Computed values

GFN1-xTB (tight binding) run on Ge5SnSiC (space group Cm) (remark: doubtful: it includes the strain energy of another functional's geometry) finished: Ge5Si2C–Ge5Sn2C mixing energy (Cmm2 endmembers as reference) = -20.83 meV per atom